Calculated properties

r²SCAN on HSE06 geometries gives the point defect Fe_i in Ge (at the measured lattice, charge +1, spin 3/2, about C3v symmetry, nucleus: Ge with 4 Ge at 2.43 to 2.44 Å, 4.99 Å from the atom with the most spin) (remark: the isotropic part lacks core polarization) an isotropic hyperfine coupling A_iso of the ⁷³Ge nucleus of -2.33 MHz and a ⁷³Ge axial hyperfine parameter b (defined by A∥ = a + 2b) of -0.55 MHz.
HSE06 (relaxed in HSE06) + transition-state theory with r²SCAN prefactors gives missing oxygen atom in the amorphous Ga2O3 network (average over sites) (remark: a learned potential made the glass; not checked against measurements) a log10 vacancy hopping rate [s⁻¹], lowest-Ea jump, charge +2, 100 °C of 4.5.
r²SCAN+rVV10 gives the reaction Si-O + H2S → Si-SH + H-O of one molecule with one Si-O bond in amorphous carbon-doped silicon oxide (SiCOH) with a methyl/Si molar ratio of unity (represented by Si22C22O33H66) (product of attack on Si bonded to 3 O and 1 C at one representative 1.61 Å bond, displacing O bonded to 2 Si at 149° to that bond) (remark: the glass is a bond-switching model) an atoms-in-molecules (AIM) charge on the Si undergoing attack of 3.00 e, a Bader charge on the leaving O atom of -1.46 e, a Bader charge of the molecule-derived S of -0.68 e and a net atomic charge of the transferred H from Bader analysis of 0.61 e.
r²SCAN+rVV10 predicts that the band of the wag of NH2 bonded to Si (3 modes per cell) on β-Si3N4(0001) surface terminated with 6.0 NH2 and 6.0 NH per nm² (simulation cell of 1.5 nm²) (remark: less sure, as it couples to atoms that were held) has a weight of the assigned motion in the band of 58 %.
HSE06-D3(BJ)//r²SCAN+rVV10 gives the reaction O-H* + SiI4 → O-SiI3* + HI (first ligand exchange) on hydroxylated monoclinic HfO2(-111), with 2.3 terminal OH and 2.3 bridging OH per nm² (simulation cell of area 1.31 nm²) (remark: the reference surface relaxed to a lower form; the surface rearranged as it relaxed) a calculated E_LUMO − E_HOMO of the thin slab before the step (surface states counted) of 5.86 eV, a highest occupied orbital energy E_HOMO of the unreacted slab (vacuum level at zero) of -7.53 eV, a vacuum-aligned lowest empty level of the slab before the surface reaction of -1.67 eV, a calculated thin-slab band gap including surface states after the reaction and removal of any gaseous product of 4.53 eV, an ε_HOMO of the product slab relative to the vacuum level after removal of any volatile product of -7.31 eV and an E_LUMO of the reacted slab vs. vacuum (any gas-phase product removed) of -2.77 eV.
PBE0-D3(BJ)//ωB97X-D3(BJ) predicts that the pre-reactive complex for the protonolysis reaction YCl3 + N2H4 → Y(NH2NH)Cl2 + HCl in the gas phase (S = 0) (remark: not checked against measurements) has a 298 K enthalpy referenced to the isolated reactants of -150.7 kJ mol⁻¹.
rev-vdW-DF2 gives the elementary step SiHF3* + * → SiHF2* + F* on Pt(111) (remark: it probably has a faster way to split; DFT didn't follow the whole path) a F-Si bond length in the transition state (breaking bond) of 2.19 Å, an imaginary frequency of the transition state (magnitude, rigid slab) of 117 cm⁻¹, a net Bader charge of the adsorbate at the transition state of -0.06 e and a zero-point energy contribution to the forward activation barrier of -0.04 eV.
DFT (r2SCAN) predicts that an In atom (neighbours O at 2.11, 2.15, 2.15 and 2.27 Å; H at 1.83 Å; nearest metal Zn at 3.12 Å; 1.83 Å from the defect) at an O vacancy holding one H (charge +1; as H on metal; the missing O was bonded to 3 In; nearest metals In at 2.0 Å, In at 2.3 Å, In at 2.3 Å, Zn at 3.0 Å and In at 3.4 Å) in amorphous oxide of In and Zn in the atomic ratio 5:1 (remark: such values missed their lab check, which had only other elements; a learned potential made the glass) has a QCC C_Q for In-115 of -176 MHz and a ηQ of 0.68.
DFT (r2SCAN) predicts that Al on Nb's site in NbSi2 in P6222 (remark: not checked against measurements) has a dissolution energy of Al with elemental bulk Al and Nb as reference states of 3.32 eV.
r²SCAN ΔSCF on HSE06 geometries gives an O atom (bonded to 2 Al at 1.72 to 1.76 Å with an angle of 139°; 3.2 Å from the defect's centre; 1.9 Å into the amorphous Al2O3 from the interface) at a Si dangling bond (backed by three Si) with P in place of the Si (charge 0; 0.7 Å into the Si from the interface) in a stack of Al2O3/Si(001) (remark: atoms' shifts narrowly missed their lab check; one small model of the interface) a core-level shift (CLS) of O 1s from its mean binding energy inside the pristine (defect-free) amorphous Al2O3 of -2.20 eV.
optB88-vdW//rev-vdW-DF2 predicts that CH3CHCH2_ads → CH2CHCH2_ads + H_ads on aluminum-terminated NiAl(100) (remark: the same calculation in rev-vdW-DF2 missed its lab check) has a reaction barrier measured from the adsorbed reactant of 0.95 eV and a transition-state energy referenced to the vapour-phase reactant of -0.82 eV.
DFT (PBEsol) gives the band of the N-H stretch of hydrogen-bonded NH bonded to three Ti (2 modes per cell) at the reacting site after the step N-H* + MoO2Cl2 → N-MoO2Cl* + HCl on TiN(111) slab with a full monolayer of NH at the lattice sites of the next N layer (simulation cell of 0.9 nm²) (remark: an idealized termination; the product may have lower forms) a mean bond distance of the stretching bonds of 1.030 Å.
rev-vdW-DF2 gives the reaction H2* → 2 H* on Si-terminated IrSi(011) (axes b < a < c) precovered with 7.6 Si per nm² (A = 1.57 nm²) (remark: this method missed its lab check on clean surfaces' barriers) a reaction barrier measured from the adsorbed reactant of 0.32 eV, an Ea of the reverse step, with the products adsorbed apart as the reference of 1.23 eV and a transition-state energy referenced to the vapour-phase reactant of 0.24 eV.
DD-r²SCAN gives the point defect Na_C in diamond (C) (μ_tot(q = -1) = 2 μB, μ_tot(q = -2) = 1 μB) (remark: the spin is unsure) a mass-weighted structural difference ΔQ = (Σ mi ΔR_i²)^½ between charge states -1 and -2 of 0.94 amu^½ Å and a maximum atomic displacement between charge states -1 and -2 of 0.16 Å.
PBEsol on HSE06 geometries gives the Li_Al–Be_Al complex in AlN (charge -1, spin 1, about C1 symmetry, nucleus: Al with 4 N at 1.87 to 1.91 Å, 4.58 Å from the atom with the most spin) (remark: the isotropic part lacks core polarization) a ²⁷Al isotropic hyperfine coupling constant of -9.10 MHz and a ²⁷Al dipolar hyperfine coupling b (A∥ = a_iso + 2b) of 0.36 MHz.
CCSD(T)//ωB97X-D3(BJ) gives the gas-phase dissociative ionization e⁻ + GeMe3(NHMe) → GeMe2(NHMe) + CH3⁺ + 2 e⁻ (remark: not checked against measurements) a thermodynamic threshold energy at 0 K of 13.16 eV.